First-principles data

formula, space group, system, theory, result, observed
InCd2AgS4, Cm, -, r²SCAN, ρ_calc 4.77 g/cc; energy relative to competing phases 24 meV atom⁻¹; cohesive energy E_c 3.07 eV per atom, -
HfGe2O6, C2/c, no spin, r²SCAN, ρ_calc 5.53 g/cc; cohesive energy E_c 5.89 eV per atom, -
KBBF, R32, -, r²SCAN+rVV10, ρ_calc 2.53 g/cc; energy relative to competing phases -22 meV atom⁻¹; cohesive energy E_c 5.89 eV per atom, density = 2.41 g/cm³ (single crystal)
Sc3SnB, Pm-3m, -, r²SCAN, ρ_calc 4.37 g/cc; energy relative to competing phases -12 meV atom⁻¹; cohesive energy E_c 4.98 eV per atom; DOS at E_F 0.24 per eV per atom, -
AlAu2Sc, Fm-3m, -, r²SCAN, ρ_calc 11.01 g/cc; energy relative to competing phases 30 meV atom⁻¹; cohesive energy E_c 4.35 eV per atom; DOS at E_F 0.44 per eV per atom, -
GaZnAgS3, Cm, -, r²SCAN+rVV10, ρ_calc 4.56 g/cc; energy relative to competing phases 22 meV atom⁻¹; cohesive energy E_c 3.57 eV per atom, -
hexagonal Mn3Ge, -, -, r²SCAN, ρ_calc 7.22 g/cc; energy relative to competing phases 36 meV atom⁻¹; cohesive energy E_c 3.51 eV per atom; DOS at E_F 0.59 per eV per atom, -
ordered Mg0.8Zn0.2Se, Cmc21, -, r²SCAN+rVV10, ρ_calc 3.66 g/cc; energy relative to competing phases 23 meV atom⁻¹; cohesive energy E_c 3.57 eV per atom, -
α-cadmium indium selenide, -, -, r²SCAN+rVV10, ρ_calc 5.46 g/cc; energy relative to competing phases -21 meV atom⁻¹; cohesive energy E_c 3.20 eV per atom, "density = 5.54 g/cm³ (direct experimental density, not x-ray)"
Bi2SnSr2, Immm, -, GGA-PBEsol, ρ_calc 7.05 g/cc; energy relative to competing phases 29 meV atom⁻¹; DOS at E_F 0.42 per eV per atom, -
GaIrTi6, Pm-3, -, LDA, ρ_calc 7.64 g/cc; energy relative to competing phases 6 meV atom⁻¹; DOS at E_F 1.51 per eV per atom, -
indium titanate, Pnma, -, r²SCAN, ρ_calc 6.23 g/cc; energy relative to competing phases 0 meV atom⁻¹; cohesive energy E_c 5.36 eV per atom, "density = 6280 kg/m³, or 6.28 g/cm³"
AlZr8, I4/mmm, -, r²SCAN, ρ_calc 6.25 g/cc; energy relative to competing phases 47 meV atom⁻¹; cohesive energy E_c 5.55 eV per atom; DOS at E_F 0.92 per eV per atom, -
MoLuO4, C2/c, -, r²SCAN+rVV10, ρ_calc 7.94 g/cc; energy relative to competing phases 9 meV atom⁻¹; cohesive energy E_c 6.58 eV per atom, -
GaCdCuS3, Cc, -, r²SCAN+rVV10, ρ_calc 4.64 g/cc; energy relative to competing phases 22 meV atom⁻¹; cohesive energy E_c 3.67 eV per atom, -
Y4SbTe3, R-3m, -, r²SCAN, ρ_calc 6.05 g/cc; energy relative to competing phases 20 meV atom⁻¹; DOS at E_F 0.49 per eV per atom, -
yttrium oxyselenide, P-3m1, -, r²SCAN+rVV10, ρ_calc 5.59 g/cc; energy relative to competing phases -96 meV atom⁻¹; cohesive energy E_c 6.89 eV per atom, -
Pt5Cr3, Cmmm, -, r²SCAN, ρ_calc 16.10 g/cc; energy relative to competing phases 27 meV atom⁻¹; cohesive energy E_c 5.26 eV per atom; DOS at E_F 0.85 per eV per atom, -
Ga3Nb2Hf3, P63/mcm, -, r²SCAN, ρ_calc 10.52 g/cc; energy relative to competing phases -60 meV atom⁻¹; cohesive energy E_c 5.59 eV per atom; DOS at E_F 0.36 per eV per atom, -
cubic Laves phase Ir2Np, -, -, r²SCAN, ρ_calc 19.04 g/cc; energy relative to competing phases -102 meV atom⁻¹; cohesive energy E_c 6.92 eV per atom; DOS at E_F 1.17 per eV per atom, -
TiAsTe, Immm, -, r²SCAN+rVV10, ρ_calc 6.91 g/cc; energy relative to competing phases -11 meV atom⁻¹; cohesive energy E_c 4.27 eV per atom; DOS at E_F 0.11 per eV per atom, -
AlReGe, I4mm, -, r²SCAN+rVV10, ρ_calc 11.20 g/cc; energy relative to competing phases -42 meV atom⁻¹; cohesive energy E_c 5.54 eV per atom, -
TiZr4SiSb2, I4/mcm, -, r²SCAN, ρ_calc 7.02 g/cc; energy relative to competing phases -25 meV atom⁻¹; cohesive energy E_c 5.50 eV per atom; DOS at E_F 0.66 per eV per atom, -
α-PbO2-type tin dioxide, Pbcn, -, r²SCAN+rVV10, ρ_calc 7.08 g/cc; cohesive energy E_c 4.99 eV per atom, "SnO2 (tetragonal, P42/mnm): density = 6950 kg/m³ (293 K), cohesive energy = 4.77 eV per atom (atomization enthalpy at 298 K, thermochemical cycle)"